Calculated properties

(12-31) Ni12Y2Si7 surface (space group P-6), NSP calculation; r2SCAN meta-GGA; γ_surf 1.80 J/m2
(10-10) NbPr3O4Br6 surface (space group P6_3/m); band alignment in G0W0 (on r2SCAN's bands) (remark: 4f levels left out); E_vac − E_VBM at the G0W0 level 9.32 eV; depth of the G0W0 conduction band minimum below the vacuum level at the most stable surface 4.78 eV
SmCo2Si2 (space group I4/mmm), (001) surface, no spin; DFT (PBEsol); work function φ 2.24 eV
CaTi2Rh3 (space group P4/mmm); r2SCAN meta-GGA; crystal density 7.43 g/cm^3; formation energy with respect to competing phases -17 meV/atom; energy of cohesion 5.37 eV atom⁻¹; electronic density of states at the Fermi level N(E_F) 0.63 per eV per atom
Ni34Mn3O40 (space group I4/mmm); r2SCAN+U; volume per atom 9.4 Å^3/atom
(010) NaGe3P3 surface (space group Pmc2_1); r2SCAN meta-GGA; γ_surf 0.31 J/m2
vysotskite (PdS), interstitial Na; the study of a defect (r2SCAN, against HSE06's band edges); defect formation energy at mid-gap under the most favorable growth conditions 1.51 eV; interstitial formation energy at mid-gap (elemental reference) -0.12 eV
ZnTb4Si3 (space group Imm2), NSP calculation; r2SCAN meta-GGA; crystal density 7.26 g/cm^3; electronic density of states at the Fermi level N(E_F) 0.463 per eV per atom
(010) SnCo2As surface (space group P2_1/c); RPBE; RPBE E_ads(H2, molecular) -0.13 eV
CaZn2Si2 (space group I4/mmm), (103) surface; r2SCAN+rVV10; γ_surf 0.88 J/m2
Hf3Re (space group Immm); r2SCAN meta-GGA; net magnetic moment μ 0.00 μ_B/atom
(11-22) Ti2CrO6 surface (space group P-31m); r2SCAN+U+rVV10; work function φ 6.41 eV